First-principles data

crystal  symmetry  system  theory  remark  result
GeBi2SeTe3  R3m  -  vdW-DF-C09  doubtful: the k-mesh, or the interpolation on it, may be too coarse  D(E) averaged from about 0.2 eV below to about 0.2 eV above EF 0.221 states/eV per atom
NaHg2  P6/mmm  (10-10) surface, 13.5 Å film  PW91  -  D(E) averaged from about 0.2 eV below to about 0.2 eV above EF 0.378 states/eV per atom
Cu3Zn2  Immm  (001) surface, 13.3 Å film  PBEsol  -  D(E) averaged from about 0.2 eV below to about 0.2 eV above EF 0.280 states/eV per atom
B19 MoIr  -  (100) surface, 8.9 Å film  r²SCAN+rVV10  -  D(E) averaged from about 0.2 eV below to about 0.2 eV above EF 0.837 states/eV per atom
MgSi  P-1  (010) surface, 17.3 Å film  r2SCAN  -  D(E) averaged from about 0.2 eV below to about 0.2 eV above EF 0.248 states/eV per atom
Ta2W  Fmmm  (100) surface, 4.8 Å film  LDA  -  D(E) averaged from about 0.2 eV below to about 0.2 eV above EF 0.834 states/eV per atom
GeIn2Te4  R3m  atomically thin sheet, 1 layer  LDA  -  D(E) averaged from about 0.2 eV below to about 0.2 eV above EF 0.239 states/eV per atom
BaZrPI  R3m  (11-20) surface, 8.1 Å film  PBEsol  -  D(E) averaged from about 0.2 eV below to about 0.2 eV above EF 0.675 states/eV per atom
Ru2PtNi  P4mm  (110) surface, 7.6 Å film  r2SCAN  -  D(E) averaged from about 0.2 eV below to about 0.2 eV above EF 1.283 states/eV per atom
Ti2CoNiSi2  Pmn21  (100) surface, 7.3 Å film  PBE  -  D(E) averaged from about 0.2 eV below to about 0.2 eV above EF 1.091 states/eV per atom
VCoSi  Pnma  (100) surface, 11.8 Å film  WC  -  D(E) averaged from about 0.2 eV below to about 0.2 eV above EF 0.731 states/eV per atom
L10 NiCu  P4/mmm  (110) surface, 3.5 Å film  LDA  doubtful  D(E) averaged from about 0.2 eV below to about 0.2 eV above EF 1.886 states/eV per atom
B20 nickel monosilicide  P213  -  AM05  -  D(E) averaged from about 0.2 eV below to about 0.2 eV above EF 0.346 states/eV per atom
gamma titanium aluminide  -  -  WC  -  D(E) averaged from about 0.2 eV below to about 0.2 eV above EF 0.921 states/eV per atom; average Fermi velocity 3.628 10⁵ m/s
Fe3CoPdNi  Cm  (010) surface, 7.2 Å film  PBEsol  -  D(E) averaged from about 0.2 eV below to about 0.2 eV above EF 0.996 states/eV per atom; spin polarization near EF -68.47 %; maximum spin magnetic moment on a single atom 2.923 Bohr magnetons
ZrTiNbN3  Imm2  (010) surface, 4.4 Å film  WC  -  D(E) averaged from about 0.2 eV below to about 0.2 eV above EF 0.469 states/eV per atom